| compound | symmetry | system | method | remark | result |
|---|---|---|---|---|---|
| tetragonal CaPt2ScZn | I-4m2 | - | HSE06 | - | average volume per atom 20.4 Å3/atom |
| monoclinic BaC2 | C2/m | on the lattice of CaC2 | PET-MAD-S 1.6+D3(BJ) (machine-learned potential) | doubtful: a control may not isolate what it is meant to, or may not be quite as described | lowest ω_opt(Γ) (< 0 if imaginary) 57.09 cm-1 |
| trigonal ordered Mg0.25Cd0.75S | P3m1 | +1.5% uniaxial strain along [0001] | HSEsol | - | theoretical E_g 2.41 eV |
| rhombohedral ordered Ge0.1Sn0.9 | R3m | - | PET-OMat-S (machine-learned potential) | - | K_0 36 GPa |
| Fr2MoOI5 | I4mm | - | PBEsol | not the ground state; without LO-TO splitting | ω_max(Γ) 961 cm-1 |
| hexagonal C3Ca3Se | P-6m2 | - | HSE06 | - | heat of formation -0.66 eV atom⁻¹ |
| zinc-blende CoN | - | -4.5% uniaxial strain along [110] | rSCAN | - | DOS within ~0.2 eV of E_F 0.677 states/eV per atom; average Fermi velocity 5.145 10⁵ m/s |
| tetragonal CoMn4PdV6 | I4/mmm | - | r2SCAN | doubtful | total magnetic moment per atom 0.07 Bohr magnetons per atom |
| monoclinic Pb2S3Tl2 | C2/m | - | mBEEF | doubtful: it includes the strain energy of another functional's geometry | heat of formation -0.46 eV atom⁻¹ |
| tetragonal O6ScTaZr | P4_2nm | +1.2% biaxial strain in the (001) plane | r2SCAN+rVV10 | - | strain energy per atom 3.958 meV atom⁻¹; mean in-plane stress σ_∥ (positive = tensile) 4.301 GPa |
| NaIn3P2S2 | P-4m2 | - | PBEsol | - | lowest ω_opt(Γ) (< 0 if imaginary) 46.53 cm-1 |
| tetragonal BeHgMg2Te4 | P-42m | - | HSE06 | - | K_0 43 GPa |
| rhombohedral C2N2Nb3V | R-3m | - | HSE06 | - | theoretical E_g 0.00 eV |
| orthorhombic In3SSbSe | Cmcm | - | revTPSS | doubtful: it includes the strain energy of another functional's geometry | heat of formation -0.30 eV atom⁻¹ |
| MoPt2Au2 | P-3m1 | - | HSE06 | - | average volume per atom 16.1 Å3/atom |
| tetragonal In4SbSn | P4mm | - | MACE-MPA-0 (machine-learned potential) | - | average volume per atom 28.8 Å3/atom |